Simulation summary

When Sn3Si5 in C2/c (-3.6% uniaxial strain along [100], other dimensions held) is calculated with PBE, the directionally averaged hole effective mass (harmonic mean) is 0.147 mₑ, the E_strained − E_unstrained is 13.77 meV/atom and the longitudinal stress in uniaxial tension (+) or compression (−) is -4.890 GPa.
When Cd5S5SeZn in P2, No. 3 (-1.5% [001] uniaxial strain) is calculated with r2SCAN, the directionally averaged hole effective mass (harmonic mean) is 0.344 mₑ, the E_strained − E_unstrained is 0.753 meV/atom and the longitudinal stress in uniaxial tension (+) or compression (−) is -0.498 GPa.
We ran RPBE on Mg5Se2Te3 in I-4m2, No. 119 (remark: doubtful) and found that its directionally averaged hole effective mass (harmonic mean) is 0.520 mₑ.
When AlGa2InN6Y2 in P1, No. 1 (-0.8% biaxial strain parallel to (001)) is calculated with PBE, the directionally averaged hole effective mass (harmonic mean) is 1.540 mₑ, the E_strained − E_unstrained is 1.400 meV/atom and the average in-plane stress (tensile positive) is -2.006 GPa.
When defect chalcopyrite CdGa2Se4 (-1.5% biaxial strain parallel to (001)) is calculated with revTPSS, the directionally averaged hole effective mass (harmonic mean) is 0.312 mₑ.
When Ba2H3NO6 in P-62m, No. 189 (-1% [0001] uniaxial strain) is calculated with PBEsol, the directionally averaged hole effective mass (harmonic mean) is 1.249 mₑ, the E_strained − E_unstrained is 0.407 meV/atom and the longitudinal stress in uniaxial tension (+) or compression (−) is -0.786 GPa.
We ran r2SCAN on AlN4Sc2Y in I-4m2, No. 119 and found that its directionally averaged hole effective mass (harmonic mean) is 0.371 mₑ.
We ran PBE on InN8ScY6 in P2/m, No. 10 (-0.5% biaxial strain parallel to (001)) and found that its directionally averaged hole effective mass (harmonic mean) is 0.459 mₑ, its E_strained − E_unstrained is 0.890 meV/atom and its average in-plane stress (tensile positive) is -1.878 GPa.
When HfO8TiZr2 in P-42m, No. 111 (+3% uniaxial deformation along [001], cell otherwise fixed) is calculated with r2SCAN (remark: doubtful), the directionally averaged hole effective mass (harmonic mean) is 3.008 mₑ.
When cubic SrHfO3 in Pm-3m is calculated with LDA (remark: doubtful), the directionally averaged hole effective mass (harmonic mean) is 1.186 mₑ.
When GeO8Si3 in C2/m, No. 12 (-1% biaxial strain parallel to (100)) is calculated with WC, the directionally averaged hole effective mass (harmonic mean) is 1.299 mₑ.
When SnGeSe2 in Pmc21 (-1% uniaxial strain along [100]) is calculated with PBE, the directionally averaged hole effective mass (harmonic mean) is 0.349 mₑ.
When Al4AsPSb2 in Pm, No. 6 is calculated with PBE, the directionally averaged hole effective mass (harmonic mean) is 0.201 mₑ, the G_VRH is 34.22 GPa, the Hill Young's modulus E_H is 85.93 GPa, the Hill-averaged Poisson ratio is 0.256 and the Vickers hardness (empirical model) is 5.167 GPa.
We ran r2SCAN+rVV10 on BN in P-6m2, No. 187 (under biaxial strain of +4.5% in the (0001) plane, other dimensions fixed) (remark: doubtful) and found that its directionally averaged hole effective mass (harmonic mean) is 1.015 mₑ.
When CdMgO6Zn4 in R3, No. 146 is calculated with LDA, the directionally averaged hole effective mass (harmonic mean) is 0.510 mₑ.
We ran r2SCAN on Ge9Si in I-4m2, No. 119 and found that its directionally averaged hole effective mass (harmonic mean) is 0.077 mₑ.
When BiLiO3 in R-3c, No. 167 is calculated with WC (remark: doubtful), the directionally averaged hole effective mass (harmonic mean) is 2.663 mₑ.
When BrCaCl in P2/m, No. 10 (+1.2% biaxial strain parallel to (001)) is calculated with PBE, the directionally averaged hole effective mass (harmonic mean) is 2.028 mₑ.
When Al3AsSb2 in P-4m2 (+1.5% uniaxial strain along [001]) is calculated with PBE, the directionally averaged hole effective mass (harmonic mean) is 0.166 mₑ, the E_strained − E_unstrained is 1.131 meV/atom and the longitudinal stress in uniaxial tension (+) or compression (−) is 0.894 GPa.
When SnCdO2 in P4mm is calculated with PBE+D3(BJ), the directionally averaged hole effective mass (harmonic mean) is 0.731 mₑ.
We ran PBEsol on HfZrTi2O8 in P422 (-4.5% uniaxial strain along [110]) (remark: doubtful) and found that its directionally averaged hole effective mass (harmonic mean) is 3.685 mₑ.
When Ge2N4Si in Cc, No. 9 is calculated with PBE (remark: doubtful), the directionally averaged hole effective mass (harmonic mean) is 1.325 mₑ.
When Mg3ZnO4 in P3m1 (-1.5% biaxial strain in the (11-20) plane) is calculated with PBEsol, the directionally averaged hole effective mass (harmonic mean) is 1.037 mₑ, the E_strained − E_unstrained is 2.606 meV/atom and the average in-plane stress (tensile positive) is -2.132 GPa.
We ran MS2 on a sheet of MoTe2 (+1% biaxial strain in its plane) and found that its directionally averaged hole effective mass (harmonic mean) is 0.638 mₑ, its E_strained − E_unstrained is 2.361 meV/atom and its mean in-plane 2D stress (positive = tensile) is 1.071 N/m.